Calculated properties

Crystal  Space group  System  Functional  Remark  Result  measured
Sn4Na3S8  C2/m  -  r2SCAN+rVV10, from the Fermi surface  -  mean plasma frequency 2.84 eV  -
Sc3Tm2S6  C2/m  -  r2SCAN  -  formation energy -2.3 eV/atom  -
Nb3Rb2Cl9  C2/m  -  r2SCAN+rVV10  -  bulk modulus 16 GPa  -
InCa3N3  P63/m  -  HSE06  -  lattice thermal conductivity along a at 300 K by the Boltzmann equation in HSE06 4.00 W/(m K); lattice thermal conductivity along b at 300 K by the Boltzmann equation in HSE06 4.00 W/(m K); lattice thermal conductivity along c at 300 K by the Boltzmann equation in HSE06 5.31 W/(m K); free path beyond which half of the heat is carried at 300 K by the Boltzmann equation in HSE06 42.7 nm; mean lattice thermal conductivity with one isotope of each element at 300 K by the Boltzmann equation in HSE06 4.46 W/(m K); share of the heat-carrying phonons' scattering that is by four-phonon collisions at 300 K by the Boltzmann equation in HSE06 7.4 %  -
Ti3Si2  P4/mbm  -  r2SCAN  -  plasma energy in r2SCAN 3.47 eV; resistivity at 300 K of a square wire 8 nm wide in r2SCAN 29.8 μΩ cm; phonon-limited resistivity at 77 K by Ziman's formula in r2SCAN 2.66 μΩ cm; Drude lifetime of the electrons at 300 K 13.0 fs; rise of the phonon-limited resistivity with temperature at 300 K in r2SCAN 0.409 % per K; ratio of the highest to the lowest resistivity by direction in r2SCAN 1.90  -
theta-TaN  P-6m2  -  r2SCAN  -  formation energy -1.3 eV/atom  TaN (hexagonal): formation enthalpy -251 kJ/mol, or -1.3 eV/atom (298 K)
Zn5Al2S8  I-4m2  (310) surface  r2SCAN+rVV10  perhaps lowered by a distortion  surface energy 0.9 J/m2  -
In3AuPd4(113) slab  P4/mmm  -  r2SCAN+rVV10  -  surface energy 1.4 J/m2  -